First-principles data

r2SCAN+rVV10 predicts that RbAlTiO₄ (P2₁/m) has a ΔE_f of -3.05 eV/atom.

r²SCAN gives RbCuThS₃ (Cmcm) a ΔE_f of -1.70 eV/atom.

r2SCANh predicts that HgSO4 (I-4) has a ΔE_f of -1.10 eV/atom. As measured, HgSO4 (Pmn21) has a formation enthalpy of -707.5 kJ/mol (298 K).

r²SCAN gives LiMn₆Ge₆ (P6/mmm) a ΔE_f of -0.16 eV/atom.

r²SCAN gives GdLuAu₂Si₂ (P6̄m2) a ΔE_f of -0.86 eV/atom.

GGA-PBE predicts that Na₂Cr₂SiO₆ (Cm) has a ΔE_f of -2.11 eV/atom.

r²SCAN gives SrLaMn2O6 (R32) a ΔE_f of -2.84 eV/atom.

GGA-PBE predicts that Fe₄CoIr₃ (P4/mmm) has a ΔE_f of -0.02 eV/atom.